crystal  symmetry  system  functional  remark  result
monoclinic ZrO2  P21/c  Cl on O's site next to Sr on Zr's site, charge -2, spin 1/2, on the O site with 3 Zr at a mean 2.09 Å, about C1 symmetry, nucleus: Zr with 7 O at 2.05 to 2.27 Å, 5.57 Å from the atom with the most spin  HSE06  not checked against measurements  quadrupole coupling eQVzz/h of ⁹¹Zr -26.1 MHz; field-gradient asymmetry η 0.14
HfZrO4  Pc, No. 7  substitutional N on the O site next to substitutional Al on the Zr site, polar orthorhombic phase, Hf and Zr in alternate (001) planes, charge -1, spin 1/2, on the O site with 1 Hf and 2 Zr at a mean 2.11 Å, about C1 symmetry, nucleus: Zr with 6 O at 2.02 to 2.35 Å and 1 N at 2.25 Å, 2.25 Å from the atom with the most spin  r2SCAN on HSE06 geometries  -  quadrupole coupling eQVzz/h of ⁹¹Zr 25.7 MHz; net spin on the atom (in its Voronoi cell) -0.010 electrons